At the DFT (r2SCAN) level, tetragonal Mg2NiCu5 in P4/mmm, No. 123 shows a plasma frequency of 6.81 eV, an rms electron group velocity at EF of 7.97 ×10⁵ m/s, a ρ·λ of 8.72 ×10⁻¹⁶ Ω m², an ωp,min of 6.80 eV, a largest intraband plasma frequency of 6.85 eV and a ρ0λ along the best axis of 8.46 ×10⁻¹⁶ Ω m².